First-principles data

According to a collision-limit estimate on ωB97M(2)//PBE0-D3(BJ), the gas-phase reaction AsH2(tBu) → AsH(tBu) + H (remark: not checked against measurements) has a log₁₀ of the upper-bound high-pressure-limit rate coefficient in s⁻¹ at 200 °C of -17.5, a log₁₀ of the upper-bound high-pressure-limit rate coefficient in s⁻¹ at 300 °C of -11.5 and a log₁₀ of the upper-bound high-pressure-limit rate coefficient in s⁻¹ at 400 °C of -7.2. According to a collision-limit estimate on PBE0-D3(BJ), the gas-phase reaction BCl(OH)2 → BCl(OH) + OH (remark: not checked against measurements) has a log₁₀ of the upper-bound high-pressure-limit rate coefficient in s⁻¹ at 200 °C of -47.1, a log₁₀ of the upper-bound high-pressure-limit rate coefficient in s⁻¹ at 300 °C of -35.6 and a log₁₀ of the upper-bound high-pressure-limit rate coefficient in s⁻¹ at 400 °C of -27.6. According to a collision-limit estimate on PBE0-D3(BJ), the gas-phase reaction In(OtBu) → In + OtBu (remark: not checked against measurements; spin-orbit coupling is treated only roughly) has a log₁₀ of the upper-bound high-pressure-limit rate coefficient in s⁻¹ at 200 °C of -20.0, a log₁₀ of the upper-bound high-pressure-limit rate coefficient in s⁻¹ at 300 °C of -13.7 and a log₁₀ of the upper-bound high-pressure-limit rate coefficient in s⁻¹ at 400 °C of -9.2. At the a collision-limit estimate on r2SCAN-D4//PBE0-D3(BJ) level, the gas-phase reaction RhCp(C2H4)(CO) → RhCp(CO) + C2H4 (remark: not checked against measurements; the program warned about an electronic state; a ground state's spin is unsure) shows a log₁₀ of the upper-bound high-pressure-limit rate coefficient in s⁻¹ at 200 °C of -4.5, a log₁₀ of the upper-bound high-pressure-limit rate coefficient in s⁻¹ at 300 °C of -0.5 and a log₁₀ of the upper-bound high-pressure-limit rate coefficient in s⁻¹ at 400 °C of 2.3.